According to transition-state theory on HSE06-D3(BJ)//r2SCAN+rVV10, the reaction Ru(tmm)(CO)3 → Ru(tmm)(CO)2* + CO (Ru(tmm)(CO)3 = tricarbonyl(trimethylenemethane)ruthenium) at a full inhibitor layer of 1,3-dimethylimidazol-2-ylidene (bound by IMe + H* → C5H9N2*; 0.7 per nm²) on amorphous SiO$_{2}$ film surface with an areal OH density of 4.1/nm² (at a gas pressure of 10 Pa, in a 1.45 nm² simulation cell) (remark: not checked against measurements; from a constrained structure, not a true saddle; one patch of a glass that a learned potential made; the slab has a lower form; with estimated vibrations) has an Arrhenius activation energy at 250 °C, relative to the adsorbed state of 1.69 eV, a log10[k(250 °C)/s⁻¹] for the adsorbed precursor state reacting of -4.4, a log10 of the rate constant of the reverse reaction in s⁻¹ at 250 °C of 5.2 and a log10 of the reaction probability at 250 °C of -15.9.

According to transition-state theory on r2SCAN+rVV10, the reaction O-[C5H13O2Si]* + Hf(OtBu)4 → O-Hf(OtBu)3* + [C5H13O2Si]OtBu* (Hf(OtBu)4 = tetrakis(tert-butoxo)hafnium) at a full inhibitor layer of trimethoxy(propyl)silane (bound by Si(nPr)(OMe)3 + H* → SiC5H13O2* + CH4O; 2.5 per nm²) on amorphous HfO$_{2}$ film surface with an areal OH density of 6.7/nm² (at a gas pressure of 10 Pa, in a 1.19 nm² simulation cell) (remark: not checked against measurements; a higher saddle may lie on the way; an unconfirmed saddle; crowded by its periodic images; one patch of a glass that a learned potential made; with estimated vibrations) has an Arrhenius activation energy at 250 °C, relative to the adsorbed state of 2.99 eV, a log10(A / s⁻¹) for the reaction from the adsorbed state at 250 °C of 8.8, a log10[k(250 °C)/s⁻¹] for the adsorbed precursor state reacting of -20.0 and a log10 of forward reaction events per site per second at 250 °C, disregarding the reverse reaction of -29.1.

At the transition-state theory on ωB97M-V//r2SCAN+rVV10 level, the reaction N-H* + Ru(EtCp)2 → N-Ru(EtCp)* + EtCpH (Ru(EtCp)2 = bis(ethylcyclopentadienyl)ruthenium) at a full inhibitor layer of HCOOH (bound by HCOOH + NH2* → CHO2* + NH3; 4.3 per nm²) on amorphous Si$_{3}$N$_{4}$ with surface densities of 4.3 NH$_{2}$ and 4.3 NH per nm² (at a gas pressure of 10 Pa, in a 1.16 nm² simulation cell) (remark: not checked against measurements; its edge-sharing tetrahedra may be unusually reactive; one patch of a glass that a learned potential made; the slab has a lower form; with estimated vibrations) shows an Arrhenius activation energy at 250 °C, relative to the adsorbed state of 3.42 eV, a log10[k(250 °C)/s⁻¹] for the adsorbed precursor state reacting of -20.1, a log10 of the rate constant of the reverse reaction in s⁻¹ at 250 °C of 1.3, an Arrhenius activation energy for desorption of the gaseous product at 250 °C of 1.27 eV, a log10[k$_{des}$(product) (s⁻¹)] at 250 °C of 6.2 and a log10 of the reaction probability at 250 °C of -27.5.